optB88-vdW gives MgZnO2 (P3m1) (+1.5% biaxial strain in the (0001) plane, other dimensions held) a lowest optical phonon at the zone centre (negative if imaginary) of 142.9 cm⁻¹.

DFT-r2SCAN predicts that In₂GaAl₂P₅ (No. 160) (+1.2% uniaxial strain along [1-100]) has a lowest optical phonon at the zone centre (negative if imaginary) of 44.85 cm⁻¹, a mean electronic relative permittivity of 8.631 and a long-wavelength refractive index (mean over directions) of 2.938.

DFT-PBE gives hcp Co (P63/mmc) (+1.6% biaxial strain in the (0001) plane) a lowest optical phonon at the zone centre (negative if imaginary) of 148.7 cm⁻¹.

rev-vdW-DF2 predicts that 1T-IrTe₂ has a lowest optical phonon at the zone centre (negative if imaginary) of 116.8 cm⁻¹.

bond-order (force field) gives wurtzite CdSe (No. 186) (-0.8% biaxial strain in the (0001) plane) a lowest optical phonon at the zone centre (negative if imaginary) of 55.71 cm⁻¹.

DFT-PBE predicts that Ca₂HfZrO₆ (No. 225) has a lowest optical phonon at the zone centre (negative if imaginary) of -228.8 cm⁻¹.

DFT-PBE gives Na₂HCl (No. 166) (-0.5% biaxial strain in the (10-10) plane) a lowest optical phonon at the zone centre (negative if imaginary) of 123.1 cm⁻¹, a mean electronic relative permittivity of 2.766 and a long-wavelength refractive index (mean over directions) of 1.663.

DFT-r2SCAN predicts that In₂Ga₂AlSb₅ (No. 160) (+1.5% biaxial strain in the (0001) plane, other dimensions held) has a lowest optical phonon at the zone centre (negative if imaginary) of 29.39 cm⁻¹.

DFT-PBEsol predicts that SnGe₂O₃ (No. 139) has a lowest optical phonon at the zone centre (negative if imaginary) of -531.2 cm⁻¹.

SevenNet-l3i5 (machine-learned potential) predicts that LiNa₂CuSe₂ (No. 187) (+1% biaxial strain in the (0001) plane, other dimensions held) has a lowest optical phonon at the zone centre (negative if imaginary) of 43.61 cm⁻¹.

DFT-PBEsol predicts that ZrTiO4 (P-4m2) (at 6 GPa) has a lowest optical phonon at the zone centre (negative if imaginary) of -137.5 cm⁻¹.

MEAM (force field) predicts that hcp Rh has a lowest optical phonon at the zone centre (negative if imaginary) of 171.3 cm⁻¹.

MACE-MPA-0 (machine-learned potential) predicts that YLu₃Ni₄Sb₄ (No. 215) (at 12 GPa) has a lowest optical phonon at the zone centre (negative if imaginary) of 92.29 cm⁻¹.

MACE-MPA-0 (machine-learned potential) predicts that Sr₂CoMnO₅ (No. 123) has a lowest optical phonon at the zone centre (negative if imaginary) of -92.44 cm⁻¹.

DFT-PBE predicts that GaBP₂ (No. 115) has a lowest optical phonon at the zone centre (negative if imaginary) of 167.9 cm⁻¹.

DFT-PBE predicts that gray antimony (Sb) (+1.5% uniaxial strain along [11-20], other dimensions held) has a lowest optical phonon at the zone centre (negative if imaginary) of 97.97 cm⁻¹.